| compound | space group | functional | result |
|---|---|---|---|
| chalcopyrite silver gallium ditelluride | - | r2SCAN with the gap of HSE06, with independent particles | film extinction coefficient at 532 nm 0.89; thin-film refractive index (n) at λ = 532 nm 4.00 |
| PdCrF6 | No. 2 | r2SCAN+U | shear modulus G 33 GPa; elastic modulus (E) 81 GPa |
| (100) TlIn5S6 surface | No. 11 | r2SCAN meta-GGA | γ_surf 0.36 J/m² |
| La7Nb3W4O30 | No. 2 | HSE06 hybrid DFT | theoretical smallest direct band-gap energy E_g,dir 4.93 eV; volumetric mass density 7.07 g/cm^3; energy relative to competing phases 6 meV per atom |